First-principles data

Task: estimate the LDA result for Zr3MoCN3 (space group P4/mmm, #123).
Answer: calculated electronic band gap 0.0 eV

Q: What does AM05 give for Ca2Rh (space group I4/mcm)?
A: The calculated electronic band gap is 0.0 eV.